Q: What does r²SCAN on r²SCAN+rVV10 geometries give for a surface Rh atom (bonded to H and 9 Rh, and to Ge of the adsorbate; 0.1 Å above the adsorbate-free surface's top heavy atom; one of 3 alike) beside reacted GeH4 (split into GeH (on Rh) and 3 × H (on Rh)) on adsorbate-free Rh(111) (1.01 nm⁻² coverage) (remark: other products may be lower)?
A: The Bader charge of Rh (ground state) is -0.13 e and the Bader charge of Rh (with the core hole, counting its charge) is -0.22 e.